First-principles data

LAK ΔSCF on r2SCAN geometries run on low-density amorphous structure of InGaZnO4 at 5.53 grams per cubic centimetre, O atom (neighbours Zn at 1.86 Å (which has 3 O), In at 2.03 Å (4 O), In at 2.19 Å (6 O); 2.82 Å from the defect) at an O vacancy (charge +2; the missing O was bonded to 2 In and 1 Ga; nearest metals In at 2.4 Å, In at 2.5 Å, Ga at 2.9 Å, Ga at 3.0 Å and Zn at 3.1 Å) (remark: not checked against measurements; a learned potential made the glass; without the cell's charged background, about 0.2 eV higher per unit of positive charge) finished: core-level O 1s binding-energy shift (relative to its element's mean in the defect-free film) = 0.42 eV
r2SCAN ΔSCF on r2SCAN+rVV10 geometries run on amorphous SiO2 after drying, with 1.4 free OH/nm² and exposed, strained Si centers, O atom (in C3H7O; bonded to C, and to Si of the surface; accepting an H bond from O) of reacted iPrOH (split into C3H7O (on Si) and H (on O)), adsorbate coverage of 0.69 per nm² (remark: not checked against measurements; one small patch, and a learned potential made the glass; the surface is metastable, as it has a lower form; other products may be lower) finished: core-level O 1s binding-energy shift (relative to O bonded to H and C in gaseous iPrOH) = -0.29 eV, initial-state part of the O 1s shift (relative to O bonded to H and C in gaseous iPrOH) = 1.23 eV, final-state (screening) part of the O 1s shift (relative to O bonded to H and C in gaseous iPrOH) = -1.52 eV